| formula | space group | method | result |
|---|---|---|---|
| TiFePt₂ | I4/mmm, no. 139 | r2SCAN | E_form -0.8 eV/atom |
| TiSnS₂ | R3̄m, no. 166 | r2SCAN | 11 component of the elastic stiffness tensor in Voigt notation 122 GPa; 12 component of the elastic stiffness tensor in Voigt notation 38.4 GPa; 13 component of the elastic stiffness tensor in Voigt notation 22.8 GPa; 33 component of the elastic stiffness tensor in Voigt notation 160 GPa; 44 component of the elastic stiffness tensor in Voigt notation 9.4 GPa; 14 component of the elastic stiffness tensor in Voigt notation -0.9 GPa |
| Y2CuZn5 | Cmcm | r2SCAN | R at λ = 450 nm 46 %; R at λ = 550 nm 64 %; R at λ = 633 nm 70 %; R at λ = 650 nm 71 % |
| La₂NiPt₃P₄ | P4̄m2, no. 115 | r2SCAN | La 5d orbital occupancy per atom 2.3; occupied La 5d band center relative to the Fermi level -3.36 eV; La 4f orbital occupancy per atom 0.2; occupied La 4f band center relative to the Fermi level -2.22 eV; Ni 3d orbital occupancy per atom 8.9; occupied Ni 3d band center relative to the Fermi level -1.67 eV |
| C₁₅H₁₇N₃O₄ | P1̄, no. 2 | r2SCAN+rVV10 | E_form -0.3 eV/atom |
| Ti₅B₂Te | I4/mcm, no. 140 | r2SCAN | log-log slope of magnetic moment versus volume -0.89; bulk modulus under hydrostatic loading 144 GPa |
| Ti₃S₄ | C2/m, no. 12 | HSE06 | calculated E_g 0.0 eV |
| Cs₂NaVH₆ | P3̄m1, no. 164 | r2SCAN | magnitude of C_Q(Na) 5.56 MHz; max. NQR freq. (Na) 2.78 MHz; electric field gradient V_zz at V -8.99 ×10²¹ V/m²; V-site field-gradient asymmetry parameter 0.15; magnitude of C_Q(V) 11.3 MHz; max. NQR freq. (V) 2.42 MHz |
| LaRh | Cmcm, no. 63 | r2SCAN | 11 component of the elastic stiffness tensor in Voigt notation 123 GPa; 12 component of the elastic stiffness tensor in Voigt notation 58.5 GPa; 13 component of the elastic stiffness tensor in Voigt notation 74.0 GPa; 22 component of the elastic stiffness tensor in Voigt notation 87.2 GPa; 23 component of the elastic stiffness tensor in Voigt notation 73.5 GPa; 33 component of the elastic stiffness tensor in Voigt notation 111 GPa |
| C14H13NO4S | P21 | r2SCAN+rVV10 | energy separation between the two highest valence bands 0.00 eV |
| NiRhF₆ | P312, no. 149 | r2SCAN+U | ab-plane hole mass 9.7 m_0; effective mass of holes in the c direction 4.8 m_0 |
| AgCm₂Cl₈ | C2/m, no. 12 | HSE06 | calculated minimum direct band gap 1.63 eV |
| Tl₂Sc₂US₆ | C2/m, no. 12 | HSE06 | calculated E_g 2.4 eV |
| C9H14N4O3 | Pc | HSE06 | calculated minimum direct band gap 4.96 eV; calculated band-gap energy (incl. SOC) 4.62 eV |
| LaAg2Zn | Cmcm | r2SCAN | intraband plasma frequency 4.37 eV; RMS Fermi velocity 4.97 ×10⁵ m/s; figure of merit ρ_0λ 13.7 ×10⁻¹⁶ Ω m²; min. plasma freq. 4.31 eV; ħω_p (max) 4.40 eV; product of bulk resistivity and mean free path (ρ_0λ) along the optimal axis 13.2 ×10⁻¹⁶ Ω m² |
| Hf₃Zr₃FeAl₂ | P6̄2m, no. 189 | r2SCAN | D(E_F) 0.98 per eV per atom |